Computed values

optB88-vdW//rev-vdW-DF2 gives SiHCl3* → SiHCl2* + Cl* on CoSi(100) (Co/Si-terminated) with 0.6 nm⁻² of preadsorbed 1,4-diisopropyl-1,4-diazabutadiene (1.56 nm² cell, iPr-dad: 1,4-diisopropyl-1,4-diazabutadiene) (remark: the same calculation in rev-vdW-DF2 missed its lab check on clean surfaces' barriers) a barrier height from the adsorbed reactant to the transition state of 0.52 eV, a reverse activation barrier from the separately adsorbed products of 0.75 eV and a transition-state energy referenced to the vapor-phase reactant of -1.30 eV. rev-vdW-DF2 predicts that the reaction MoO2Cl2* → MoO2Cl* + Cl* on Si-terminated Mo3Si(110) precovered with 5.9 I per nm² (1.35 nm² cell) (remark: this method missed its lab check on clean surfaces' barriers; the barrier may be far too high, as the path may not begin at the reactant's lowest pose; the layer rearranges into a higher form than its reference, and a lower one may exist) has a barrier height from the adsorbed reactant to the transition state of 1.04 eV and a transition-state energy referenced to the vapor-phase reactant of 0.38 eV. optB88-vdW//rev-vdW-DF2 predicts that the reaction Ru(C6H6)(chd)* → Ru(cyclo[CH2CHCHCHCHCH])(C6H6)* + H* on Al-terminated RuAl(100) precovered with 1.9 CH3CH(CH2)CH3 per nm² (1.61 nm² cell, chd: 1,3-cyclohexadiene) (remark: the same calculation in rev-vdW-DF2 missed its lab check on clean surfaces' barriers) has a barrier height from the adsorbed reactant to the transition state of 1.15 eV and a transition-state energy referenced to the vapor-phase reactant of 0.17 eV. RPBE//rev-vdW-DF2 predicts that the elementary step CNH* → CN* + H* on the Si-precovered (15.3 per nm²) Si-terminated IrSi(011) surface, axes b < a < c (slab cell with a surface area of 1.57 nm²) (remark: the surface itself rearranges; an adsorbed state may be short-lived; the barrier may be far too high, as the path may not begin at the reactant's lowest pose; the layer is metastable) has a barrier height from the adsorbed reactant to the transition state of 0.73 eV. optB88-vdW//rev-vdW-DF2 predicts that the reaction Rh(CH2CHCH2)(CO)2* → Rh(CO)2* + CH2CHCH2* on Si-terminated MnP-type RhSi(011) (axes b < a < c) precovered with 7.6 Cl per nm² (slab cell with a surface area of 1.58 nm²) (remark: the same calculation in rev-vdW-DF2 missed its lab check on clean surfaces' barriers; the layer rearranges into a higher form than its reference, and a lower one may exist; the barrier may be too high, as the path starts above the reactants' lowest state) has a barrier height from the adsorbed reactant to the transition state of 0.61 eV. RPBE//rev-vdW-DF2 predicts that the reaction Ti(CH3)2Cp2* → Ti(CH3)2(Cp)* + (Cp)* on Si/Ti-terminated C54-TiSi2(131) (axes a < b < c) (remark: only an estimate, as no saddle converged) has a barrier height from the adsorbed reactant to the transition state of 1.20 eV and a transition-state energy referenced to the vapor-phase reactant of 0.75 eV. RPBE//rev-vdW-DF2 predicts that the elementary step MoO(acac)* → MoO* + acac* over the Mo(321) slab (acac: acetylacetonate) has a barrier height from the adsorbed reactant to the transition state of 0.21 eV. optB88-vdW//rev-vdW-DF2 gives B–H bond scission of BH* to B* + H* over Rh(100) (remark: the same calculation in rev-vdW-DF2 missed its lab check; the saddle is mainly another motion than the bond's breaking) a barrier height from the adsorbed reactant to the transition state of 0.01 eV. optB88-vdW//rev-vdW-DF2 gives the reaction Al(acac)I2* → Al(acac)I* + I* on Al-terminated NiAl(100) (acac: acetylacetonate) (remark: the same calculation in rev-vdW-DF2 missed its lab check; the barrier may be too low, as DFT didn't follow the whole path) a barrier height from the adsorbed reactant to the transition state of 0.36 eV and a transition-state energy referenced to the vapor-phase reactant of -3.52 eV. rev-vdW-DF2 gives MoNBr2(ad) → MoBr2(ad) + N(ad) on β-Mo2N(001) (Mo/N-terminated) (remark: this method missed its lab check; a lower path, on which other bonds change too, may exist; a much lower path may exist) a barrier height from the adsorbed reactant to the transition state of 1.24 eV. rev-vdW-DF2 predicts that CCHCHCHO* → CHCHCHC* + O* on Pt(111) (remark: this method missed its lab check) has a barrier height from the adsorbed reactant to the transition state of 1.57 eV. RPBE//rev-vdW-DF2 predicts that the reaction Co(EtCp)2* → Co(EtCp)* + (EtCp)* on Si-terminated CoSi2(111) precovered with 8.1 H per nm² (slab cell with a surface area of 1.49 nm²) (remark: the layer has a lower arrangement that the search missed; the saddle is mainly another motion than the bond's breaking) has a barrier height from the adsorbed reactant to the transition state of 1.63 eV.